Computed values

Compound	Space group	Functional	Remark	Mixing energy relative to RbVBr3 and RbVCl3 in the P63/mmc structure [meV per atom]
Rb2V2BrCl5	Amm2	LDA	not the ground state; doubtful: it includes the strain energy of another functional's geometry	0.443